Simulation summary

rev-vdW-DF2 predicts that AlCl₃ adsorbed on the bare (111) facet of Au (not dissociated, surface concentration 0.86E14 cm-2) (remark: the real surface's reconstruction is left out) has a shortest bond length between an Al atom of the adsorbate and an Au atom of the surface of 2.52 angstrom.